Calculated properties

Q: What does DFT (r2SCAN) give for Mn3NiH [#115]?
A: The shear modulus is 49 GPa and the tensile modulus is 127 GPa.

Task: estimate the DFT (r2SCAN) result for Co2O(AsO4) [#15].
Answer: shear modulus 62 GPa and tensile modulus 160 GPa

Task: estimate the r2SCAN+U result for MnHfO3 [#161].
Answer: shear modulus 83 GPa and tensile modulus 217 GPa

Q: What does r2SCAN+U+rVV10 give for MnFe3In4O12 [#51]?
A: The shear modulus is 74 GPa and the tensile modulus is 197 GPa.

Q: What does DFT (r2SCAN) give for Hf9Zn7 [#221]?
A: The shear modulus is 47 GPa and the tensile modulus is 124 GPa.

Q: What does DFT (r2SCAN) give for Mn4CoSiB2 [Amm2]?
A: The shear modulus is 100 GPa and the tensile modulus is 245 GPa.

Q: What does r2SCAN+U give for Na2AgCr2O8 [#14]?
A: The shear modulus is 12 GPa and the tensile modulus is 30 GPa.

Q: What does DFT (r2SCAN) give for Sc2VFe3 [#194]?
A: The shear modulus is 56 GPa and the tensile modulus is 141 GPa.